Computed values

Cu2ZnSnSe3Te (Cm), -1.2% biaxial strain in the (001) plane by HSE -> strain energy 1.628 meV per atom, average in-plane stress (tensile positive) -0.891 GPa
MoNiAl2 (Fm-3m), +3% biaxial strain in the (001) plane by EAM (force field) -> strain energy -6.544 meV per atom, average in-plane stress (tensile positive) -1.341 GPa
LaCu4In (F-43m, cubic), under biaxial strain of +2% in the (001) plane by PET-OMat-S (machine-learned potential) -> strain energy 4.319 meV per atom, average in-plane stress (tensile positive) 1.976 GPa
post-perovskite MgGeO3 (Cmcm), +1% biaxial strain in the (010) plane by vdW-DF-cx -> strain energy 2.237 meV per atom, average in-plane stress (tensile positive) 4.239 GPa
NaGaAs (C2/m, monoclinic), under biaxial strain of -2% in the (001) plane by PET-OMat-S (machine-learned potential) -> strain energy 3.725 meV per atom, average in-plane stress (tensile positive) -1.256 GPa
HfSnS2Se2 (P-3m1, trigonal), (0001) in-plane biaxial strain of -1.5%, no out-of-plane cell relaxation by PET-MAD-S 1.6+D3(BJ) (machine-learned potential) -> strain energy 5.404 meV per atom, average in-plane stress (tensile positive) -2.487 GPa
Ta2WSiC4 (P3m1, trigonal), under biaxial strain of -1.6% in the (0001) plane by MACE-MPA-0 (machine-learned potential) -> strain energy 4.776 meV per atom, average in-plane stress (tensile positive) -3.906 GPa
B1 CaSe, +1.5% [111] uniaxial strain by r²SCAN -> strain energy 1.316 meV per atom, longitudinal stress in uniaxial tension (+) or compression (−) 1.133 GPa
rhombohedral WS2, +0.5% [11-20] uniaxial strain by PET-OMat-S+D3(BJ) (machine-learned potential) -> strain energy 0.272 meV per atom, longitudinal stress in uniaxial tension (+) or compression (−) 1.029 GPa
CsKNa2Te2 (P4mm, tetragonal), under biaxial strain of +1.2% in the (110) plane by PET-OMat-S (machine-learned potential) -> strain energy 0.943 meV per atom, average in-plane stress (tensile positive) 0.316 GPa
Li2O (Pnma, orthorhombic), +1.6% [100] uniaxial strain by rigid-ion Morse (force field) -> strain energy 0.985 meV per atom, longitudinal stress in uniaxial tension (+) or compression (−) 2.522 GPa
Al3PAs2 (I-4m2), -1% biaxial strain in the (001) plane by TPSS -> strain energy 1.691 meV per atom, average in-plane stress (tensile positive) -1.199 GPa
CdHgZn2S4 (R3m, rhombohedral), -1.5% [11-20] uniaxial strain by GGA-PBEsol -> strain energy 0.971 meV per atom, longitudinal stress in uniaxial tension (+) or compression (−) -0.943 GPa
InGaAl2Sb2As2 (Cm, monoclinic), +3.6% strain along [010], no Poisson relaxation by GGA-PBEsol -> strain energy 10.39 meV per atom, longitudinal stress in uniaxial tension (+) or compression (−) 3.314 GPa
Ag2ZnSiO4 (Pc, monoclinic), +1% strain along [001], no Poisson relaxation by GGA-PBEsol -> strain energy 0.569 meV per atom, longitudinal stress in uniaxial tension (+) or compression (−) 1.435 GPa
antiperovskite Ca3SnO (Pm-3m, cubic), under biaxial strain of +1.5% in the (110) plane by r²SCAN -> strain energy 4.487 meV per atom, average in-plane stress (tensile positive) 2.084 GPa